Simulation summary

According to HSE06 on r2SCAN geometries, Si-site W at the Si-core 90° partial (Shockley type, basal plane) in hexagonal SiC [P6<sub>3</sub>mc] (4H polytype, Burgers vector 1/3⟨1-100⟩, line along ⟨11-20⟩, glide plane (0001), core structure: glide set, with the double-period reconstruction, one defect per 12.3 Å of line) (remark: the same calculation in r2SCAN missed its lab check in Si) has a segregation energy to the dislocation with E<sub>F</sub> at VBM + 0.6 eV, sign chosen so that positive means attraction of 0.72 eV and a segregation energy to the dislocation with E<sub>F</sub> at VBM + 2.91 eV, sign chosen so that positive means attraction of 1.38 eV.